Computed values

compound; symmetry; case; observed; functional; remark; result
triclinic CuWO4; P-1; Bi substituting for Cu, 1 in 4; undoped CuWO4 (P-1): band gap = 2.25 eV; HSE; "not the ground state; doubtful: the cell isn't fully relaxed"; "computed maximum gap around the Fermi energy 0.968 eV; computed energy of the lowest unoccupied state relative to the highest occupied state 0.968 eV; total spin moment m_s of the cell 2 Bohr magnetons; largest atomic spin magnetic moment 0.782 Bohr magnetons"
Ba2PtPd(010) surface; P21/m, monoclinic; slab thickness = 9.2 Å; -; LAK; doubtful: it includes the strain energy of another functional's geometry; surface energy 0.5 J/m2
ordered Cd0.625Hg0.375O; P1, triclinic; -; -; r2SCAN+D3(BJ); -; average electron effective mass 1.41 m0
CaAl2O4; P21/m; Pb substituting for Al (site 1 of 2), 1 in 8; -; CAM-B3LYP; -; "computed energy of the lowest unoccupied state relative to the highest occupied state 4.025 eV; total spin moment m_s of the cell 1 Bohr magnetons; largest atomic spin magnetic moment 0.274 Bohr magnetons"
RbScGeBr6(11-20) surface; P312, trigonal; slab thickness = 14.0 Å; -; LDA; doubtful: it includes the strain energy of another functional's geometry; surface energy 0.2 J/m2
LaCuO3; R-3c; Zn substituting for Cu, 1 in 8; -; HSE; -; density of states N(E) averaged over approximately E_F ± 0.4 eV 0.167 states/eV per atom
ordered Hf0.5Zr0.5TaSi(100) surface; I4mm, tetragonal; slab thickness = 3.8 Å; -; HSE; doubtful: it includes the strain energy of another functional's geometry; surface energy 2.6 J/m2
Mo4ReS8Se2; Cm, monoclinic; two-dimensional (2D) nanosheet, 1 monolayer; -; r2SCAN+D3(BJ); -; cleavage energy E_cl 0.5 J/m2
Mg6CuZn(100) surface; I4/mmm, tetragonal; slab thickness = 6.6 Å; -; HSE; doubtful: it includes the strain energy of another functional's geometry; surface energy 0.8 J/m2
NbPd2; I4/mmm; -; -; HSE; -; "density of states N(E) averaged over approximately E_F ± 0.2 eV 0.401 states/eV per atom; mean carrier speed at the Fermi energy 5.220 10⁵ m/s"
MnFe3PtPd; -; (110)-oriented film, ca. 8 Å thick, in the ordered crystal's own setting, outermost Mn sites occupied by Ni; -; GGA-PBEsol; doubtful; magnetization M 1.8 Bohr magnetons per atom
ordered Hf1.5Zr0.5Rh(110) surface; P4/mmm, tetragonal; slab thickness = 4.6 Å; -; BEEF-vdW; -; work function φ 4.0 eV
NbNiGe; I4/mmm, tetragonal; Ga incorporated on the Ge sublattice, on 1 of 10 sublattice sites; -; HSE; -; density of states N(E) averaged over approximately E_F ± 0.4 eV 0.480 states/eV per atom
Zr2Ag3; I4/mmm, tetragonal; vanadium incorporated on the Zr sublattice, on 1 of 10 sublattice sites; -; GGA-PBEsol; -; "density of states N(E) averaged over approximately E_F ± 0.4 eV 0.552 states/eV per atom; DOS spin polarization near E_F 9.53 %; total spin moment m_s of the cell 0.644 Bohr magnetons; largest atomic spin magnetic moment 1.098 Bohr magnetons"
ScMnGe; P4/nmm, tetragonal; -; -; PET-OMat-S (machine-learned potential); -; lowest optical phonon frequency at Γ (imaginary shown as negative) 121.0 cm^-1
InSb-IV; Cmcm; Ca substituting for In (site 2 of 2), 8.33% Ca; -; GGA-PBEsol; -; "a-axis length 5.993 Å; b-axis length 6.259 Å; lattice parameter c 17.51 Å; ⟨d_NN⟩ (dopant site, 8-fold coordination) 3.213 Å; relative variation of the volume per atom 1.451 %"